Computed values

ordered PbS₀.₆Se₀.₄ (R3̄m, no. 166), -4.5% uniaxial strain along [0001] by DFT-r2SCAN => mean ε_trans 1.594 %
Cu1 Hf1 Sc2 (P4/mmm, no. 123), +0.5% uniaxial strain along [001] by DFT-r2SCAN => mean ε_trans -0.156 %
Sn3Pt2S8Se2 (P3m1), -1.5% uniaxial strain along [11-20] by r2SCAN+D3(BJ) => mean ε_trans 0.503 %
As1 Cd1 Sb1 Sn1 (R3m, no. 160), +1.5% uniaxial strain along [0001] by DFT-r2SCAN => mean ε_trans -0.250 %